crystal & system & theory & remark & dissociation energy at 0 K [eV] \\
\hline
S(O)H → SO + H (gas phase) & - & B2GP-PLYP-D3(BJ)//ωB97X-D3(BJ) & not checked against measurements & 2.34 \\
gas-phase dissociation MnMe(CO)2 → MnMe(CO) + CO & - & B2GP-PLYP-D3(BJ)//ωB97X-D3(BJ) & not checked against measurements; spin-contaminated; a structure keeps a stray imaginary mode & 0.59 \\
the gas-phase dissociation InHI2 → InHI + I & - & CCSD(T)//ωB97X-D3(BJ) & not checked against measurements & 2.77 \\
gas-phase dissociation ZrF4(NMe3) → ZrF4 + NMe3 & - & ωB97M-V//ωB97X-D3(BJ) & not checked against measurements & 1.17 \\
bond scission in a free CoCl$_2$(PH$_3$) molecule to form CoCl$_2$ and PH$_3$ & - & B2GP-PLYP-D3(BJ)//ωB97X-D3(BJ) & not checked against measurements & 0.70 \\
the gas-phase dissociation Al(iPr)Cl2 → Al(iPr)Cl + Cl & - & B2GP-PLYP-D3(BJ)//ωB97X-D3(BJ) & not checked against measurements & 5.00 \\
the gas-phase dissociation Hf(OMe)4(CO) → Hf(OMe)3(CO) + OCH3 & - & B2GP-PLYP-D3(BJ)//ωB97X-D3(BJ) & not checked against measurements & 4.55 \\
gas-phase dissociation Cu(acac)(OH2) → Cu(acac) + H2O & acac: acetylacetonato & PBE0-D3(BJ)//ωB97X-D3(BJ) & not checked against measurements & 0.67 \\
vapor-phase Te(SiH$_3$) splitting into one tellurium atom and SiH$_3$ & - & ωB97M-V//ωB97X-D3(BJ) & not checked against measurements & 2.69 \\
gas-phase dissociation CHF=CH → CHF + CH & parent molecule: 2-fluorovinyl radical & PBE0-D3(BJ)//ωB97X-D3(BJ) & not checked against measurements & 6.77 \\
gas-phase dissociation Ge(NMe2)4 → Ge(NMe2)3 + NMe2 & - & PBE0-D3(BJ)//ωB97X-D3(BJ) & not checked against measurements & 2.90 \\
the gas-phase dissociation ZnF2 → ZnF + F & - & PBE0-D3(BJ)//ωB97X-D3(BJ) & not checked against measurements & 4.96 \\
gas-phase dissociation ZnEt(NiPr2) → Zn(NiPr2) + C2H5 & - & PBE0-D3(BJ)//ωB97X-D3(BJ) & not checked against measurements & 2.90 \\
CF$_3$CH$_2$CF$_3$ → CF$_3$CH$_2$CF$_2$ + F (gas phase) & parent molecule: 1,1,1,3,3,3-hexafluoropropane & r2SCAN-D4//ωB97X-D3(BJ) & not checked against measurements & 5.21 \\
bond scission in a free Sc(OH)$_2$ molecule to form Sc(OH) and OH & - & PBE0-D3(BJ)//ωB97X-D3(BJ) & not checked against measurements & 5.14 \\
gas-phase dissociation Sn(OH)(dmamp) → Sn(OH) + dmamp & dmamp: 1-dimethylamino-2-methyl-2-propoxo & r2SCAN-D4//ωB97X-D3(BJ) & not checked against measurements & 3.88 \\